{"compound": "the gas-phase reaction Hf(OMe)4(PMe3) → Hf(OMe)4 + PMe3", "method": "PBE0-D3(BJ)", "Hf-P internuclear distance to the outgoing ligand in the undissociated reactant [Å]": 2.836, "total bond order to the leaving ligand (Wiberg-Mayer analysis)": 0.34, "compliance-based force constant of the bond that breaks [N/m]": 55, "Bader charge of the leaving ligand in the reactant [e]": 0.11, "bond snapping energy (electronic, unrelaxed fragments) [kJ/mol]": 95}